Simulation summary

Task: estimate the DD-RSH-CAM result for Ni on Be's site in wurtzite BeO (P63mc) (remark: this method missed its lab check on levels).
Answer: zero phonon line (hole capture at charge -1) 8.23 eV, relaxation energy (hole capture at charge -1) 1.11 eV, mean phonon energy (hole capture at charge -1) 112 meV, lower bound on the Huang Rhys factor (hole capture at charge -1) 9.9, classical barrier to nonradiative capture (hole capture at charge -1) 11.44 eV and emission peak if radiative (hole capture at charge -1) 7.12 eV

Task: estimate the B3LYP-D4/C-PCM result for the third transition state in the aqueous cleavage of the Sn-O bond of Sn(CH3)(OH)2-OSn(OH)2CH3 (a cluster model of a tin-oxo resist) by HF2⁻ (3 further explicit waters, etchant at 1 mol/L, a path on which the metal first binds the new group; at this point: 2 H transfers).
Answer: Sn-O distance (bond to the leaving group) 2.152 Å and magnitude of the imaginary frequency 530 cm-1